DFT results

We ran PBEsol + Landauer transport on N at the Σ3 (111)[1-10] symmetric tilt grain boundary (coherent twin) in fcc Rh (interstitial, 3.2 solute atoms per nm²) (remark: the same calculation in r2SCAN missed its lab check on pure metals' clean boundaries; the solute hardly binds there; the solute's site lies off the boundary plane; may not be converged) and found that its impurity-induced excess boundary resistance (resistance × area) is 0.118 fΩ m², its resistance–area product (RA) is 0.196 fΩ m², its average electron reflection coefficient is 30.1 % and its ballistic Landauer conductance per unit area is 1.538 ×10¹⁵ S/m².